Calculated properties

Calculations on a bilayer of H-MoSeTe (Se-Mo-Te from the bottom) on H-MoSeTe (Te-Mo-Se from the bottom) midway between AbA BaB and AbA CbC stacking (sites labeled bottom to top, uppercase for anions and lowercase for cations) with DFT-LDA (remark: not checked against measurements) yield an energy relative to AbA BaB stacking of 25.90 meV per unit cell and a distance from the top atomic plane of the lower layer to the bottom atomic plane of the upper layer of 3.119 Å.